Computed values

Ru(acac)3/purge/O₂/purge/H₂/purge recipe for thermal ALD of Ru on Ru(101̄1), doses: 10 Pa for 2 s then 100 Pa for 10 s then 100 Pa for 10 s, with 5 s purges, acac: acetylacetonate by a mean-field microkinetic model on r2SCAN+rVV10//rev-vdW-DF2 (worse than guessing on published processes) (remark: this model missed its lab check; the precursor already loosens a ligand as it lands; the model has no sink for the precursor's carbon, so any that stays limits growth; saturation is unsure, as dense layers rebuild the surface; no growth of Ru; that may be false, as this functional puts deposition too far uphill) → net GPC (Ru, 100 °C) 0.00 atoms/nm²